Calculated properties

* monoclinic Zn$_{2}$CdO$_{3}$ (Cm), +2.25% shear, axes [100] and [010]: PET-OMAD-S (machine-learned potential) strain energy per atom 0.529 meV atom⁻¹, τ$_{shear}$ 0.578 GPa